Computed values

When Ta_Hf in orthorhombic ordered Hf0.5Zr0.5O2 [Cmmm, #65] is calculated with r2SCAN with HSE06 band edges (remark: such peaks were too low in GaN; this method missed its lab check on levels), the free-to-bound emission peak (radiative hole capture, initial q = 0) is 3.36 eV.
We ran r2SCAN with HSE06 band edges on Sr_Si in 3C-SiC [F-43m, #216] (remark: such peaks were too low in GaN) and found that its free-to-bound emission peak (radiative hole capture, initial q = 0) is 0.94 eV.
When As on Ta's site in B-Ta2O5 [C2/c] is calculated with r2SCAN with HSE06 band edges (remark: such peaks were too low in GaN), the free-to-bound emission peak (radiative hole capture, initial q = -2) is 1.74 eV.
When H on Te's site in ZnTe [F-43m] is calculated with r2SCAN+rVV10 with HSE06 band edges (remark: such peaks were too low in GaN; this method missed its lab check on levels), the free-to-bound emission peak (radiative hole capture, initial q = -2) is 1.40 eV.
When Co_i in orthorhombic GeAsSe [Pnna, #52] is calculated with r2SCAN+rVV10 with HSE06 band edges (remark: a lower state may be missing; a charge may not be stable; such peaks were too low in GaN), the free-to-bound emission peak (radiative hole capture, initial q = 0) is 0.64 eV.
We ran r2SCAN with HSE06 band edges on Sc_Mg in rutile MgF2 [P42/mnm, #136] (remark: such peaks were too low in GaN; this method missed its lab check on levels) and found that its free-to-bound emission peak (radiative hole capture, initial q = 0) is 5.85 eV.
We ran r2SCAN+rVV10 with HSE06 band edges on Fe_Cd in wurtzite CdSe [P63mc, #186] (remark: such peaks were too low in GaN; this method missed its lab check on levels) and found that its free-to-bound emission peak (radiative hole capture, initial q = 0) is 0.63 eV.
When Fe_Ga in β-Ga2O3 (Wyckoff position 4i, 6-fold coordinated by O, average bond length 2.00 Å) is calculated with r2SCAN with HSE06 band edges (remark: the carriers may be the host's own; a charge may not be stable; such peaks were too low in GaN; this method missed its lab check on levels), the PL peak position for radiative electron capture by the +2 charge state is 2.76 eV.
When Ga_W in 2H-WSe2 [P63/mmc, #194] is calculated with r2SCAN+rVV10 with HSE06 band edges (remark: such peaks were too low in GaN; this method missed its lab check on levels), the PL peak position for radiative electron capture by the 0 charge state is 0.84 eV.
When W_i in rhombohedral AlF3 is calculated with r2SCAN with HSE06 band edges (remark: a lower state may be missing; an unsure finite-size correction; such peaks were too low in GaN), the PL peak position for radiative electron capture by the +3 charge state is 3.41 eV.
We ran r2SCAN with HSE06 band edges on Sb_Sc in cubic Sc2O3 [Ia-3, #206] (lattice site of multiplicity 8 and Wyckoff letter a, bonded to 6 O, bond lengths averaging 2.12 Å) (remark: such peaks were too low in GaN) and found that its free-to-bound emission peak (radiative hole capture, initial q = 0) is 1.84 eV.
When Zr_Y in rhombohedral YOF [R-3m, #166] is calculated with r2SCAN with HSE06 band edges (remark: such peaks were too low in GaN; this method missed its lab check on levels), the free-to-bound emission peak (radiative hole capture, initial q = 0) is 4.29 eV.